Simulation summary

transition-state theory on rev-vdW-DF2//r2SCAN+rVV10 (no better than guessing on published processes) gives the initial uptake of AlCl3 with no inhibitor on W(110) (clean) vs. a-SiO₂ (4.1 OH nm⁻²) (precursor at 10 Pa) (remark: this method missed its lab check on sticking probabilities; first steps on ideal surfaces, not a film's selectivity; one patch of a glass that a learned potential made; the reference surface relaxed to a lower form; the slab has a lower form; this approach missed its lab check on selectivity; uptake on SiO2 may be too high; uptake on W(110) may be too high) a log10 of the relative uptake rate on W(110) versus SiO₂ at 150 °C of 0.0, a log10 of the relative uptake rate on W(110) versus SiO₂ at 250 °C of 0.0 and a log10 of the relative uptake rate on W(110) versus SiO₂ at 350 °C of 0.0.